surface Si vacancy on Si-terminated TaSi2(10-11) (C40 structure), surface reconstructed within the as-cleaved cell, lowest-energy structure found
functional: DFT-r2SCAN
remark: not checked against measurements; its lowest form is 2 × Si vacancy plus Si adatom
300 °C effective formation energy referred to the bulk crystal at stoichiometry: 0.35 eV

tetragonal Os2Al3 [#139], Os_Al-V_Al pair
functional: DFT-PBEsol
remark: the same calculation in r2SCAN missed its lab check on diffusion in compounds; its lowest form is Os vacancy plus 2 × Os on Al's site; uses lower magnetic states in which it wasn't relaxed
effective defect formation energy in the stoichiometric compound at 300 °C: 2.89 eV

Si adatom on the Si/V-terminated (11-20) surface of C40 VSi2, most stable bulk-truncated termination
functional: DFT-PBEsol
remark: not checked against measurements; this ideal face wouldn't be stable in equilibrium
300 °C effective formation energy referred to the bulk crystal at stoichiometry: -0.19 eV

the Ta adatom on Si-terminated CuAl2-type Ta2Si(211), top atoms shifted to the lowest form found in the cut's own cell
functional: RPBE
remark: not checked against measurements; this form of the face wouldn't be stable in equilibrium
300 °C effective formation energy referred to the bulk crystal at stoichiometry: 0.75 eV

PdSi [Pnma], interstitial Si
functional: DFT-PBEsol
remark: not checked against measurements; its lowest form is Si on Pd's site plus Pd interstitial
effective defect formation energy in the stoichiometric compound at 300 °C: 2.65 eV
pairing energy (isolated defects minus complex) for Si on Pd's site and Pd interstitial: 1.03 eV

Y vacancy on Al/Y-terminated C15 Al2Y(110), most stable bulk-truncated termination
functional: RPBE
remark: not checked against measurements; this ideal face wouldn't be stable in equilibrium
300 °C effective formation energy referred to the bulk crystal at stoichiometry: 0.34 eV

single La vacancy at the La-terminated (111) surface of C15 Al2La, without surface reconstruction
functional: RPBE
remark: not checked against measurements; another, rearranged cut of this plane is lower; this ideal face wouldn't be stable in equilibrium
300 °C effective formation energy referred to the bulk crystal at stoichiometry: 0.08 eV

Si adatom on the Y-terminated (010) surface of CrB-type YSi, most stable bulk-truncated termination
functional: DFT-r2SCAN
remark: not checked against measurements; this ideal face wouldn't be stable in equilibrium
300 °C effective formation energy referred to the bulk crystal at stoichiometry: -0.47 eV